At the DFT-PBEsol level, a (211)-oriented surface of Mg$_{13}$Ag$_{12}$Al$_{4}$Ge$_{16}$ (I$\bar{4}$3m) (remark: perhaps lowered by a distortion) shows a surface energy γ of 0.6 J/m2.
According to DFT-r2SCAN, a (101)-oriented surface of HfZrRh$_{2}$Sb$_{2}$ (P$\bar{4}$m2) (remark: may be polar) has a surface energy γ of 1.9 J/m2.
According to DFT-r2SCAN, a (0001)-oriented surface of V$_{2}$GaC MAX phase has a surface energy γ of 2.5 J/m2.
At the DFT-r2SCAN level, a (110)-oriented surface of Tl$_{5}$TiF$_{9}$ (Pmc2$_{1}$) shows a surface energy γ of 0.2 J/m2.